Calculated properties

| Formula | Space group | Method | Remark | Mixing enthalpy with respect to Fm-3m Mg2Ge and Fm-3m Zn2Ge [meV/atom] |
|---|---|---|---|---|
| Ge4MgZn7 | P-43m | PBEsol | doubtful: the cell and its end members may not have kept one structure | 1.845 |